Simulation summary

We ran AM05 on Lu4SnN2S [No. 187] and found that its average DOS within approximately ±0.2 eV of the Fermi level is 0.280 states/eV per atom.